Simulation summary

According to r2SCAN+rVV10, CoSn2Bi3 (space group P4bm) (no spin) has a formation energy of 0.13 eV/atom. At the revTPSS level, Al4 Fe2 Sc1 (space group No. 139) shows a formation energy of -0.32 eV/atom. According to DFT-r2SCAN, Ag2 Bi2 Cs2 Zn1 (space group No. 12) has a formation energy of -0.23 eV/atom. According to r2SCAN+U, Ge2 Ni1 O5 (space group No. 2) has a formation energy of -1.73 eV/atom. At the r2SCAN+U+rVV10 level, Bi1 Co1 Ga1 O6 (space group No. 150) shows a formation energy of -1.21 eV/atom. At the DFT-r2SCAN level, Co1 Ge2 Mn1 (space group No. 194) shows a formation energy of 0.04 eV/atom. At the DFT-HSE06 level, Na5 P3 Sn1 (space group No. 14) shows a formation energy of -0.43 eV/atom. At the r2SCAN+rVV10 level, Al2 Nb1 Te6 V1 (space group No. 156) shows a formation energy of -0.49 eV/atom.